a search for surface states (r2SCAN) gives copper magnesium aluminum selenide (CuMg2AlSe4) (space group I-42m, #121) (remark: may differ on a face or cut of like energy) a theoretical reach of empty surface states into the gap of 0.00 eV, a theoretical reach of filled surface states into the gap of 0.01 eV and a theoretical part of the gap that surface states fill of 0.01 eV. a search for surface states (r2SCAN) predicts that Hg2CdZnS4 (space group I-42m) has a theoretical reach of empty surface states into the gap of 0.00 eV, a theoretical reach of filled surface states into the gap of 0.00 eV and a theoretical part of the gap that surface states fill of 0.00 eV. a search for surface states (r2SCAN) gives scheelite-type MoSrO4 a theoretical reach of empty surface states into the gap of 0.00 eV, a theoretical reach of filled surface states into the gap of 0.07 eV and a theoretical part of the gap that surface states fill of 0.07 eV. a search for surface states (r2SCAN) predicts that Mg3MoN4 (space group Pmn21) (remark: may differ on a face or cut of like energy) has a theoretical reach of empty surface states into the gap of 0.17 eV, a theoretical reach of filled surface states into the gap of 0.33 eV and a theoretical part of the gap that surface states fill of 0.51 eV. a search for surface states (r2SCAN) predicts that wurtzite-derived MoZn3N4 (remark: may differ on a face or cut of like energy) has a theoretical reach of empty surface states into the gap of 0.06 eV, a theoretical reach of filled surface states into the gap of 0.18 eV and a theoretical part of the gap that surface states fill of 0.24 eV. a search for surface states (r2SCAN+rVV10) predicts that Pb2GeTeSe2 (space group P3m1, #156) (remark: may differ on a face or cut of like energy) has a theoretical reach of empty surface states into the gap of 0.00 eV, a theoretical reach of filled surface states into the gap of 0.01 eV and a theoretical part of the gap that surface states fill of 0.01 eV. a search for surface states (r2SCAN) gives CdMgGe2P4 (space group I-4, #82) (remark: may differ on a face or cut of like energy) a theoretical reach of empty surface states into the gap of 0.70 eV, a theoretical reach of filled surface states into the gap of 0.00 eV and a theoretical part of the gap that surface states fill of 0.70 eV. a search for surface states (r2SCAN+rVV10) predicts that stannite CuZn2InS4 (space group I-42m) (remark: may differ on a face or cut of like energy) has a theoretical reach of empty surface states into the gap of 0.00 eV, a theoretical reach of filled surface states into the gap of 0.15 eV and a theoretical part of the gap that surface states fill of 0.15 eV. a search for surface states (r2SCAN) predicts that barium arsenide (BaAs2) (space group Pc, #7) (remark: may differ on a face or cut of like energy) has a theoretical reach of empty surface states into the gap of 0.00 eV, a theoretical reach of filled surface states into the gap of 0.05 eV and a theoretical part of the gap that surface states fill of 0.05 eV. a search for surface states (r2SCAN+rVV10) predicts that scandium indium sulfide (Sc3InS6) (space group R3, #146) (remark: a learned potential puts a cut that couldn't be used 0.38 J/m² lower) has a theoretical reach of empty surface states into the gap of 0.00 eV, a theoretical reach of filled surface states into the gap of 0.31 eV and a theoretical part of the gap that surface states fill of 0.31 eV. a search for surface states (r2SCAN) gives pyrochlore Ti2Y2O7 a theoretical reach of empty surface states into the gap of 0.00 eV, a theoretical reach of filled surface states into the gap of 0.20 eV and a theoretical part of the gap that surface states fill of 0.20 eV. a search for surface states (r2SCAN) gives wurtzite BP (space group P63mc) a theoretical reach of empty surface states into the gap of 0.72 eV, a theoretical reach of filled surface states into the gap of 0.00 eV and a theoretical part of the gap that surface states fill of 0.72 eV. a search for surface states (r2SCAN) predicts that orthorhombic Zr3N4 (remark: may differ on a face or cut of like energy) has a theoretical reach of empty surface states into the gap of 0.00 eV, a theoretical reach of filled surface states into the gap of 0.00 eV and a theoretical part of the gap that surface states fill of 0.00 eV. a search for surface states (r2SCAN+rVV10) gives ordered Mg0.6Hg0.4Te (space group I-4m2, #119) a theoretical reach of empty surface states into the gap of 0.00 eV, a theoretical reach of filled surface states into the gap of 0.00 eV and a theoretical part of the gap that surface states fill of 0.00 eV. a search for surface states (r2SCAN) gives aragonite CaCO3 (remark: may differ on a face or cut of like energy) a theoretical reach of empty surface states into the gap of 0.03 eV, a theoretical reach of filled surface states into the gap of 0.22 eV and a theoretical part of the gap that surface states fill of 0.25 eV. a search for surface states (r2SCAN) gives lanthanum chromium oxide (La2CrO6) (space group C2/c, #15) (remark: may differ on a face or cut of like energy) a theoretical reach of empty surface states into the gap of 0.14 eV, a theoretical reach of filled surface states into the gap of 0.33 eV and a theoretical part of the gap that surface states fill of 0.47 eV. a search for surface states (r2SCAN) gives ruthenium selenide (RuSe2) (space group Pa-3, #205) a theoretical reach of empty surface states into the gap of 0.00 eV, a theoretical reach of filled surface states into the gap of 0.20 eV and a theoretical part of the gap that surface states fill of 0.20 eV. a search for surface states (r2SCAN+rVV10) gives GaMg2SbN4 (space group Pmn2_1, #31) (remark: may differ on a face or cut of like energy) a theoretical reach of empty surface states into the gap of 0.00 eV, a theoretical reach of filled surface states into the gap of 0.12 eV and a theoretical part of the gap that surface states fill of 0.12 eV. a search for surface states (r2SCAN) gives cadmium beryllium oxide (Cd2BeO3) (space group Cmc2_1, #36) (remark: may differ on a face or cut of like energy) a theoretical reach of empty surface states into the gap of 0.00 eV, a theoretical reach of filled surface states into the gap of 0.04 eV and a theoretical part of the gap that surface states fill of 0.04 eV. a search for surface states (r2SCAN) gives calcium rhodium oxide (CaRh2O4) (space group Pnma, #62) (remark: may differ on a face or cut of like energy) a theoretical reach of empty surface states into the gap of 0.33 eV, a theoretical reach of filled surface states into the gap of 0.36 eV and a theoretical part of the gap that surface states fill of 0.69 eV. a search for surface states (r2SCAN+rVV10) gives Ag2CdSnTe2Se2 (space group C2) (remark: a narrow gap among heavy atoms, without spin-orbit coupling) a theoretical reach of empty surface states into the gap of 0.00 eV, a theoretical reach of filled surface states into the gap of 0.00 eV and a theoretical part of the gap that surface states fill of 0.00 eV. a search for surface states (r2SCAN+rVV10) gives Ga2CuAsTe2 (space group I-4m2, #119) (remark: may differ on a face or cut of like energy; a narrow gap among heavy atoms, without spin-orbit coupling) a theoretical reach of empty surface states into the gap of 0.00 eV, a theoretical reach of filled surface states into the gap of 0.00 eV and a theoretical part of the gap that surface states fill of 0.00 eV. a search for surface states (r2SCAN) gives wurtzite-stannite MgCu2SiSe4 a theoretical reach of empty surface states into the gap of 0.00 eV, a theoretical reach of filled surface states into the gap of 0.00 eV and a theoretical part of the gap that surface states fill of 0.00 eV. a search for surface states (r2SCAN) predicts that Bi4Ta2O11 (space group P-1) has a theoretical reach of empty surface states into the gap of 0.01 eV, a theoretical reach of filled surface states into the gap of 0.00 eV and a theoretical part of the gap that surface states fill of 0.01 eV. a search for surface states (r2SCAN) gives barium niobium tungsten oxide (Ba4Nb2WO12) (space group R3m, #160) (remark: a learned potential puts a cut that couldn't be used 0.38 J/m² lower) a theoretical reach of empty surface states into the gap of 0.00 eV, a theoretical reach of filled surface states into the gap of 0.15 eV and a theoretical part of the gap that surface states fill of 0.15 eV. a search for surface states (r2SCAN) predicts that Mg2GeO4 (space group Pnma) has a theoretical reach of empty surface states into the gap of 0.07 eV, a theoretical reach of filled surface states into the gap of 0.09 eV and a theoretical part of the gap that surface states fill of 0.17 eV. a search for surface states (r2SCAN) gives chalcopyrite InAgS2 (remark: may differ on a face or cut of like energy) a theoretical reach of empty surface states into the gap of 0.00 eV, a theoretical reach of filled surface states into the gap of 0.00 eV and a theoretical part of the gap that surface states fill of 0.00 eV. a search for surface states (r2SCAN) gives kesterite Ag2ZnGeS4 (space group I-4) (remark: may differ on a face or cut of like energy; a learned potential puts a cut that couldn't be used 0.11 J/m² lower) a theoretical reach of empty surface states into the gap of 0.00 eV, a theoretical reach of filled surface states into the gap of 0.32 eV and a theoretical part of the gap that surface states fill of 0.32 eV. a search for surface states (r2SCAN) predicts that scandium titanium oxide (Sc2TiO5) (space group Cmc2_1, #36) (remark: may differ on a face or cut of like energy) has a theoretical reach of empty surface states into the gap of 0.00 eV, a theoretical reach of filled surface states into the gap of 0.32 eV and a theoretical part of the gap that surface states fill of 0.32 eV. a search for surface states (r2SCAN+rVV10) gives InCdSbTe (space group R3m, #160) (remark: may differ on a face or cut of like energy; a narrow gap among heavy atoms, without spin-orbit coupling) a theoretical reach of empty surface states into the gap of 0.00 eV, a theoretical reach of filled surface states into the gap of 0.01 eV and a theoretical part of the gap that surface states fill of 0.01 eV. a search for surface states (r2SCAN) gives scheelite ZrGeO4 a theoretical reach of empty surface states into the gap of 0.00 eV, a theoretical reach of filled surface states into the gap of 0.10 eV and a theoretical part of the gap that surface states fill of 0.10 eV. a search for surface states (r2SCAN+rVV10) gives Cu2InAlTe2Se2 (space group C2) (remark: may differ on a face or cut of like energy) a theoretical reach of empty surface states into the gap of 0.00 eV, a theoretical reach of filled surface states into the gap of 0.00 eV and a theoretical part of the gap that surface states fill of 0.00 eV.